Calculated properties

| Formula | Theory | Remark | Energy of the doublet relative to the quartet [kJ/mol] |
|---|---|---|---|
| gaseous Rh(NH2)2F4 | ωB97M-V//ωB97X-D3(BJ) | the doublet is spin-contaminated, so the true gap may be twice this | 43.7 |
| gaseous Ir(CH3O)2F4 | PBE0-D3(BJ)//ωB97X-D3(BJ) | the doublet is spin-contaminated, so the true gap may be twice this; strong spin-orbit coupling is left out | 28.1 |